{"compound": "La3Zn3Si", "space_group": "Imm2", "method": "r2SCAN meta-GGA", "bulk modulus [GPa]": 54}
{"compound": "Th7Fe3", "space_group": "P63mc", "method": "r2SCAN meta-GGA", "bulk modulus [GPa]": 60}